Pd3In in Pm-3m, Rh substituting for Pd, 1 in 24
functional: DFT (LDA)
average DOS within approximately ±0.4 eV of the Fermi level: 0.815 states/eV per atom

Zr$_{3}$Ta$_{4}$C$_{7}$ in P$\bar{1}$, neutral carbon-site vacancy (site 1 of 4), 42-atom simulation cell
functional: DFT-HSE06
average DOS within approximately ±0.4 eV of the Fermi level: 0.192 states/eV per atom

Ca$_{2}$Pd$_{3}$Ag in R$\bar{3}$m, neutral silver-on-palladium antisite, 24-atom simulation cell
functional: DFT-r2SCAN
average DOS within approximately ±0.4 eV of the Fermi level: 0.365 states/eV per atom

PdNiIn$_{2}$Bi in P3m1, neutral indium-on-palladium antisite, 30-atom simulation cell
functional: DFT-HSE06
average DOS within approximately ±0.4 eV of the Fermi level: 0.355 states/eV per atom

Sc4Ru3In in P4/mmm
functional: DFT-r2SCAN
average DOS within approximately ±0.4 eV of the Fermi level: 0.497 states/eV per atom

AuCu$_{2}$ in I4$_{1}$/amd
functional: optB86b-vdW
average DOS within approximately ±0.4 eV of the Fermi level: 0.283 states/eV per atom

Sr2CaAg2 in P4/mbm
functional: DFT-r2SCAN
average DOS within approximately ±0.4 eV of the Fermi level: 0.642 states/eV per atom

AuSnSb in F-43m, neutral Sn-on-Au antisite, 24-atom cell
functional: DFT (LDA)
average DOS within approximately ±0.4 eV of the Fermi level: 0.370 states/eV per atom

β-Ti$_{3}$Au in Pm$\bar{3}$n, titanium-site molybdenum, sublattice concentration 1/24
functional: DFT-r2SCAN
average DOS within approximately ±0.4 eV of the Fermi level: 0.939 states/eV per atom

NiAu$_{3}$ in P4/mmm, neutral carbon interstitial, 32-atom simulation cell
functional: HSE03
remark: doubtful: the average over energy may be far from the value at the Fermi level itself, and can even change the other way
average DOS within approximately ±0.4 eV of the Fermi level: 0.361 states/eV per atom

Nb3Rh in Pm-3n
functional: WC
average DOS within approximately ±0.4 eV of the Fermi level: 0.931 states/eV per atom

VCrGe2O8 in Imm2
functional: DFT-PBEsol
average DOS within approximately ±0.4 eV of the Fermi level: 0.262 states/eV per atom
spin polarisation near the Fermi level: 98.58 %
modulus of rigidity (Hill average): 123.8 GPa
VRH Young's modulus: 317.0 GPa
maximum phonon frequency at Γ (simulation cell): 763.4 cm^-1
largest atomic spin magnetic moment: 1.966 Bohr magnetons